{"compound": "tetragonal Mo2Ni", "space_group": "I4/mcm", "method": "DFT (PBEsol)", "cell volume per atom [Å³ per atom]": 13.7}